First-principles data

* regular Hf–O bond near the interface between amorphous InGaZn₄O₇ and amorphous HfO₂ on top of it, 0.9 Å into the amorphous HfO2 from interface 1, total charge 0, reaction: Hf-O + H2 → Hf-H + H-O: r²SCAN (remark: one path at one site in one model; the reactants have a lower arrangement; not checked against measurements) energy of the reaction-path starting point relative to the neutral site and H₂ at infinite separation 1.05 eV
* regular Si-Si bond near the SiO₂/Si(001) interface (model 3), 1.6 Å into the Si from interface 1, total charge 0, reaction: Si-Si + H2 → Si-H + H-Si: HSE (remark: one path at one site in one model; the reactants have a lower arrangement; not checked against measurements) energy of the reaction-path starting point relative to the neutral site and H₂ at infinite separation 0.80 eV
* a regular In-O bond near the interface of amorphous Al2O3 on amorphous In3GaZn2O8, 3.3 Å into the amorphous In3GaZn2O8 from interface 2, total charge 0, reaction: In-O + H2 → In-H + H-O: r²SCAN+rVV10 (remark: one path at one site in one model; the bonds that change differ from those named; an end point may not be fully relaxed; not checked against measurements) energy of the reaction-path starting point relative to the neutral site and H₂ at infinite separation 0.36 eV
* regular carbon-carbon bond close to the polar-face 4H-SiC/SiO₂ interface in model 4, 1.1 Å into the 4H-SiC from interface 1, the Si face, (0001), of 4H-SiC against SiO2, total charge 0, reaction: C-C + H2 → C-H + H-C: r²SCAN (remark: one path at one site in one model; not checked against measurements) energy of the reaction-path starting point relative to the neutral site and H₂ at infinite separation 0.14 eV, energy at the top of the minimum-energy path relative to the unreacted neutral site and isolated H₂ 3.68 eV, energy of the final state with respect to the neutral site plus free H₂ 0.31 eV
* an O vacancy near the interface of amorphous Al2O3 on amorphous InGa3Zn2O8, 1.2 Å into the amorphous Al2O3 from interface 1, total charge 0, reaction: the O vacancy + H2 → 2 H on its cations: HSE (remark: one path at one site in one model; not checked against measurements) energy of the reaction-path starting point relative to the neutral site and H₂ at infinite separation 0.77 eV, energy at the top of the minimum-energy path relative to the unreacted neutral site and isolated H₂ 1.29 eV
* an O vacancy near the interface of Hf0.5Zr0.5O2/SiO2 on Si(001), 0.1 Å into the amorphous SiO2 from interface 2, the first interface of SiO2 with Hf0.5Zr0.5O2, total charge 0, reaction: the O vacancy + H2 → 2 H on its cations: HSE (remark: one path at one site in one model; not checked against measurements) energy of the reaction-path starting point relative to the neutral site and H₂ at infinite separation 0.69 eV, energy at the top of the minimum-energy path relative to the unreacted neutral site and isolated H₂ 1.10 eV, energy of the final state with respect to the neutral site plus free H₂ -1.47 eV
* O vacancy defect near the interface of an amorphous Al₂O₃ film with a β-Ga₂O₃(-201) substrate, 6.0 Å into the β-Ga2O3 from interface 1, total charge 0, reaction: the O vacancy + H2 → 2 H on its cations: HSE (remark: one path at one site in one model; the H2 is bound to the site; the start is hardly a minimum; not checked against measurements) energy of the reaction-path starting point relative to the neutral site and H₂ at infinite separation 2.72 eV
* an O vacancy near the interface of amorphous SiO2 on amorphous InGaZnO4 (model 2), 6.6 Å into the amorphous InGaZnO4 from interface 1, total charge 0, reaction: the O vacancy + H2 → 2 H on its cations: r²SCAN+rVV10 (remark: one path at one site in one model; not checked against measurements) energy of the reaction-path starting point relative to the neutral site and H₂ at infinite separation 0.39 eV, energy at the top of the minimum-energy path relative to the unreacted neutral site and isolated H₂ 1.53 eV, energy of the final state with respect to the neutral site plus free H₂ -0.27 eV